First-principles data

Q: What does HSE06 give for C_Si + F near the 4H-SiC/SiO2 interface (polar faces) (5.8 Å into the 4H-SiC from interface 1, the Si face, (0001), of 4H-SiC against SiO2) (remark: one site in one model; this method missed its lab check)?
A: The defect level (+1/-1) above EV of 4H-SiC is 1.75 eV.